1. methylated amorphous SiO2 (a model of SiOCH), with 2.8 Si-CH3 and 1.4 OH per nm², reaction BuCHCH2 → C6H12(CH3)* (in which the surface's Si-C bond parts, with what it took from the surface in brackets; BuCHCH2 = 1-hexene), 1.45 nm² cell: HSE06-D3(BJ)//r2SCAN+rVV10 (remark: r2SCAN+rVV10 missed its lab check on barriers; one patch of a glass that a learned potential made; the slab may have a lower form) activation barrier relative to the adsorbed state 3.78 eV, apparent activation energy relative to the separated reactants 3.01 eV
2. aqueous conversion of [Ni(C4H4O5)(H2O)5] (octahedral, triplet, ligand bound by 1 carboxyl O, protonated at alcohol O) to [Ni(C4H4O5)(H2O)3] (octahedral, triplet, ligand bound by 1 alcohol OH and 2 carboxyl O, protonated at coordinated alcohol O), balanced by liquid water; ligand, in any protonation state: L-malate: r2SCAN-D4/SMD//B3LYP-D4 with no outer waters (remark: not checked against measurements) ΔG°(25 °C) -7.5 kJ/mol
3. cubic Mo [Im3̄m], under (112)[111̄] shear, all other stress components relaxed: r2SCAN separation of the neighboring molybdenum atoms pulled apart most when sheared to 0% strain 2.729 Å, separation of the neighboring molybdenum atoms pulled apart most when sheared to 1.4% strain 2.746 Å, separation of the neighboring molybdenum atoms pulled apart most when sheared to 3.5% strain 2.773 Å, separation of the neighboring molybdenum atoms pulled apart most when sheared to 7% strain 2.824 Å, separation of the neighboring molybdenum atoms pulled apart most when sheared to 10.5% strain 2.881 Å, separation of the neighboring molybdenum atoms pulled apart most when sheared to 14% strain 2.940 Å
4. antipolar orthorhombic (Pbca) HfO2 with Sc on 3.12% of the cation sites and F on 1.56% of the anion sites, stress-free, one quasi-random Hf31ScO63F cell: r2SCAN+rVV10 effective coordination number around Sc 7.0, mean bond distance of Sc to its bonded neighbours 2.149 Å, effective coordination number around Hf 6.8, mean bond distance of Hf to its bonded neighbours 2.133 Å, effective coordination number around O 3.5, mean bond distance of O to its bonded neighbours 2.131 Å
5. amorphous InZnO_x (In/Zn = 1/5), O atom (bonded to 1 In and 3 Zn; 3.91 Å from the defect) at interstitial H (charge +1; as a hydroxyl; nearest metals Zn at 2.5 Å, Zn at 2.5 Å, Zn at 2.6 Å, Zn at 2.7 Å and Zn at 2.8 Å): r2SCAN (remark: not checked against measurements; a learned potential made the glass; includes a lasting rearrangement of the glass; without the cell's charged background, about 0.2 eV higher per unit of positive charge; with the core hole its sign may differ) initial-state chemical shift of the O 1s binding energy from its mean in the defect-free film 0.33 eV, initial-state O 1s core-level binding energy shift relative to the same atom in the defect-free structure 0.13 eV
6. Li adatom on free-standing single-layer 1H-MoS₂ under 4% biaxial tensile strain, with one S vacancy in the top face and one in the bottom face as close as possible, in its adsorbed configuration: r2SCAN+rVV10 q_Bader(Li) 0.91 e, Hirshfeld-partitioned spin magnetization on Li 0.01 μ_B, net spin moment 1 μ_B, shortest Li–S interatomic distance 2.52 Å, shortest Li–Mo interatomic distance 3.01 Å
7. interstitial Co in amorphous HfO₂, q = +3, average of the lowest-energy sites of the cells: r2SCAN (remark: this method missed its lab check; a learned potential made the glass) shortest interatomic distance from Co 1.82 Å
8. cubic W [Pm3̄n], ruthenium in an interstitial position (Ruᵢ): r2SCAN (remark: not checked against measurements) solution energy of Ru relative to bulk Ru 6.90 eV
9. cubic RhAl(210) surface [Pm3̄m], outer planes as cut: Rh/Al/Rh/Al at depths of 0.0/0.7/1.3/2.0 Å: r2SCAN+rVV10//rev-vdW-DF2 (remark: not checked against measurements) surface energy γ (at mid-range chemical potentials) 2.88 J m-2
10. hexagonal CsC₈ [P6/mmm], r2SCAN-relaxed structure: r2SCAN specific Sharvin conductance, (0001) plane 0.0827 ×10¹⁵ S/m², specific Sharvin conductance, (101̄0) plane 0.412 ×10¹⁵ S/m², specific Sharvin conductance, (112̄0) plane 0.428 ×10¹⁵ S/m², specific Sharvin conductance, (101̄1) plane 0.342 ×10¹⁵ S/m²
11. gas-phase reaction Ag(dmap) → Ag + dmap, dmap: 1-dimethylamino-2-propoxo: r2SCAN-D4//PBE0-D3(BJ) (remark: not checked against measurements) reaction enthalpy for bond cleavage at 298 K 186.4 kJ/mol
12. alpha-Al2O3 [R-3c], Mg on Al's site next to a vacancy of O, in its lowest form at each charge: HSE06 (remark: the supercell may bias an open shell's anisotropy; not checked against measurements) (0/-1) charge transition level above the VBM at -1.5% hydrostatic volume change 4.635 eV, (0/-1) charge transition level above the VBM at +1.5% hydrostatic volume change 4.657 eV, defect level E(0/-1) − E_v, (001) biaxial strain of -2% 4.570 eV, defect level E(0/-1) − E_v, (001) biaxial strain of +2% 4.517 eV, Fermi level above E_V at which the stable charge state changes between 0 and -1, for the lowest-energy defect orientation at -1% strain under uniaxial stress along [100] 4.647 eV, Fermi level above E_V at which the stable charge state changes between 0 and -1, for the lowest-energy defect orientation at +1% strain under uniaxial stress along [100] 4.634 eV
13. clean (111) facet of Cu, reaction Hf(NEtMe)4 → Hf(NEtMe)3* + NEtMe* (Hf(NEtMe)4 = tetrakis(ethylmethylamido)hafnium) at a full inhibitor layer of pyridine (bound by pyridine → C5H4N* + ½ H2; 4.7 per nm²), 1.48 nm² surface unit cell, gas-phase pressure of 10 Pa: transition-state theory on optB88-vdW//r2SCAN+rVV10 (remark: not checked against measurements; a surface atom is drawn up, over an unknown barrier; from a constrained structure, not a true saddle; with estimated vibrations) log10 of the surface reaction rate constant relative to the adsorbed state, k in s⁻¹, T = 250 °C -21.2
14. amorphous Ga-Zn oxide (Ga:Zn = 2:1), Zn atom (bonded to 4 O; 3.54 Å from the defect) at interstitial H (charge -1; as H on metal; nearest metals Zn at 1.7 Å, Zn at 1.8 Å, Zn at 1.9 Å, Ga at 3.1 Å and Ga at 3.5 Å): r2SCAN (remark: not checked against measurements; a learned potential made the glass; usually not the lowest form at this charge; includes a lasting rearrangement of the glass; without the cell's charged background, about 0.2 eV higher per unit of positive charge; with the core hole its sign may differ) initial-state chemical shift of the Zn 1s binding energy from its mean in the defect-free film -0.13 eV, initial-state Zn 1s core-level binding energy shift relative to the same atom in the defect-free structure 0.12 eV
15. hexagonal Ti [P6₃/mmc], diffusion of interstitial carbon, highest-D direction, (001) in-plane, exposed to CH₄ and H₂ each at 1 bar, Henrian behavior and no compound precipitation assumed: r2SCAN + harmonic transition-state theory (remark: this method missed its lab check on diffusivities; beyond the dilute limit, so only a formal value) log10 P (permeability in atoms/m/s, T = 100 °C) 14.8, log10 P (permeability in atoms/m/s, T = 400 °C) 20.7, log10 P (permeability in atoms/m/s, T = 800 °C) 23.7
16. bond-breaking step that turns adsorbed SiCl₃ into adsorbed SiCl₂ plus chlorine adatom on Ni/Si-terminated NiSi(111): harmonic transition-state theory on rev-vdW-DF2 (remark: this method missed its lab check on barriers) log10 of the forward rate coefficient in s⁻¹ at 200 °C 11.2, log10 of the forward rate coefficient in s⁻¹ at 300 °C 11.5, log10 of the forward rate coefficient in s⁻¹ at 400 °C 11.7, log10 of the reverse rate coefficient in s⁻¹ per surface site at 300 °C, for unit coverages of the reacting species 5.8